crystal	symmetry	functional	remark	result	expt.
4H-germanium	P63/mmc	DFT (PBE)	-	Hill-averaged shear modulus GH 42.85 GPa; E_VRH 103.6 GPa; C11 118.9 GPa; C12 28.22 GPa; C13 26.84 GPa; C33 133.2 GPa	Ge (Fd-3m): shear modulus 54.8 GPa, Young's modulus 141 GPa (orientation average)
FePt6Si	P4/mmm	DFT (PBEsol)	-	calculated band gap Eg 0.00 eV	-
GeSi3O8	C2	RPBE	doubtful: it includes the strain energy of another functional's geometry	formation energy from the elements -2.34 eV per atom	-
SnSiS2Se2	P2/m	PBE+D3(BJ)	-	V/N 22.1 A^3/atom	-